Simulation summary

compound; space group; method; mean atomic volume [A^3/atom]
ScHfN; P3m1; r²SCAN-L; 15.7